Calculations on Sn5GeSi3C [Cm, no. 8] (under biaxial strain of -1.5% in the (001) plane) with PET-OMat-S (machine-learned potential) yield a lowest zone-center optical phonon frequency (negative if imaginary) of 46.40 cm⁻¹.
With WC, we obtain for TaNiSi [F-43m, no. 216] (under biaxial strain of -1% in the (001) plane) an electronic DOS in a window of about ±0.2 eV centered on the Fermi energy of 0.733 states/eV per atom and an average Fermi velocity of 3.842 10⁵ m/s.
Calculations on Zr3Ti6CN2 [C2/m] (+1.6% biaxial strain in the (001) plane) with PET-MAD-S 1.6 (machine-learned potential) yield a volume of 15.6 Å3/atom.
Calculations on BaCa4Bi2O2 [Pmm2] with r2SCAN+D3(BJ) (remark: doubtful: it includes the strain energy of another functional's geometry) yield an excess enthalpy over a mechanical mixture of P4/mmm Ba5Bi2O2 and P4/mmm Ca5Bi2O2 of 61.25 meV/atom.
Calculations on TiRuIrIn [F-43m, no. 216] with PET-OMAD-S (machine-learned potential) yield a Hill-averaged shear modulus GH of 100.1 GPa, an E_VRH of 259.7 GPa, a C11 of 327.2 GPa, a C12 of 157.4 GPa, a C44 of 111.7 GPa and an isotropic Poisson ratio (VRH) of 0.298.
With DFT (PBEsol), we obtain for Ga2Si2O7 [Fd-3m, no. 227] a me* of 0.27 m_0.
With DD-RSH-CAM+SOC, we obtain for Pb2CdS2Te [Cm] a theoretical band-gap energy of 0.55 eV.
With PET-OMat-S (machine-learned potential), we obtain for ZnNiP [I4/mmm] (remark: without LO-TO splitting) a highest-frequency Γ mode without LO–TO splitting of 374 cm⁻¹.
Calculations on Sc2Ni2Zn [Immm, no. 71] with DFT (r2SCAN) yield a λep of 0.328 and an electron MFP at 300 K of 6.234 nm.
With DFT (r2SCAN), we obtain for LiK2Rb2F5 [C2/m, no. 12] a volume of 18.2 Å3/atom.
Calculations on In4GaP4Sb [Imm2, no. 44] (pressure: 1.5 GPa) with DFT (r2SCAN) yield a lowest zone-center optical phonon frequency (negative if imaginary) of 35.68 cm⁻¹.
Calculations on Sr2Cu2Al [Immm, no. 71] (fixed Sr2Zn2Al cell) with optB86b-vdW yield an electronic DOS in a window of about ±0.2 eV centered on the Fermi energy of 0.639 states/eV per atom.